Simulation summary

Neutral Mo_Rh (site 2 of 3) in Mo₂Rh₅Co in Amm2 (32-atom cell) was studied in PBEsol, where its D(E) averaged from about 0.4 eV below to about 0.4 eV above EF equals 0.809 states/eV per atom.
Fe2Co3PdPt in Cm was studied in PBEsol, where its D(E) averaged from about 0.4 eV below to about 0.4 eV above EF equals 1.091 states/eV per atom, its spin polarization ratio near the Fermi energy equals -49.00 %, its polycrystalline shear modulus in the Voigt-Reuss-Hill approximation equals 84.21 GPa, its Young's modulus (Voigt–Reuss–Hill average) equals 224.4 GPa, its highest phonon frequency at q = 0 for the cell used in the calculation equals 257.5 cm-1 and its maximum local spin moment equals 2.721 μB.